DFT results

Formula	Theory	Adatom–surface-atom exchange energy [eV]
a single Mo adatom on Cu(100) under 3% of biaxial tension	r²SCAN+rVV10	-0.605